Calculated properties

## InGaN2 (No. 122)
HSE06 results
Young's modulus in HSE06: 212 GPa
shear modulus in HSE06: 82 GPa
bulk modulus: 168.9 GPa

## SrV2O5 (Pmmn)
HSE06 results
Young's modulus in HSE06: 116 GPa
shear modulus in HSE06: 47 GPa
bulk modulus: 74.3 GPa

## layered lithium manganese dioxide
HSE06 results
Young's modulus in HSE06: 168 GPa
shear modulus in HSE06: 68 GPa
bulk modulus in HSE06: 109 GPa
Young's modulus over density: 39.8 GPa cm³/g

## AgP2 (silver diphosphide) (No. 14)
HSE06 results
Young's modulus in HSE06: 81 GPa
shear modulus: 31 GPa
bulk modulus: 67 GPa
shear modulus of the softest plane and direction: 13.5 GPa
share of the volume's shrinking that falls along the least compressible direction: 22.5 %

## ZnMn2Ti3(PO4)6 (No. 146)
HSE06 results
Young's modulus in HSE06: 147 GPa
shear modulus: 55.8 GPa
bulk modulus in HSE06: 131 GPa

## LiLa2FeO6 (R-3)
HSE06 results
Young's modulus in HSE06: 169 GPa
shear modulus: 66 GPa
bulk modulus: 126.7 GPa
shear modulus of the softest plane and direction: 48.3 GPa

## V4O7 (P-1)
HSE06 results
Young's modulus in HSE06: 259 GPa
shear modulus in HSE06: 99 GPa
bulk modulus: 220 GPa

## P4ON6 (No. 58)
HSE06 results
Young's modulus in HSE06: 201 GPa
shear modulus in HSE06: 77 GPa
bulk modulus in HSE06: 170 GPa
Young's modulus over density: 77.6 GPa cm³/g

## Ni5O6 (No. 12)
HSE06 results
Young's modulus in HSE06: 231 GPa
shear modulus in HSE06: 91 GPa
bulk modulus in HSE06: 163 GPa
acoustic impedance: 41.89 MRayl

## Sr4V4O11 (No. 15)
HSE06 results
Young's modulus in HSE06: 198 GPa
shear modulus: 78 GPa
bulk modulus: 145 GPa
shear modulus of the softest plane and direction: 65.6 GPa

## ThP2S6 (No. 84)
HSE06 results
Young's modulus in HSE06: 26 GPa
shear modulus: 10 GPa
bulk modulus: 21 GPa
shear modulus of the softest plane and direction: 3.4 GPa
share of the volume's shrinking that falls along the least compressible direction: 5.3 %

## In2SnTe (No. 122)
HSE06 results
Young's modulus in HSE06: 45 GPa
shear modulus in HSE06: 18 GPa
bulk modulus: 35.5 GPa

## murdochite-type Ni6MnO8 (Fm-3m)
HSE06 results
Young's modulus in HSE06: 245 GPa
shear modulus: 95.9 GPa
bulk modulus: 184 GPa
shear modulus of the softest plane and direction: 90.3 GPa
ratio of bulk to shear modulus: 1.92

## TlAgTe (No. 62)
HSE06 results
Young's modulus in HSE06: 32 GPa
shear modulus: 12 GPa
bulk modulus in HSE06: 35 GPa
polycrystalline Poisson's ratio: 0.348

## columbite-type magnesium metavanadate
HSE06 results
Young's modulus in HSE06: 153 GPa
shear modulus: 58 GPa
bulk modulus in HSE06: 142 GPa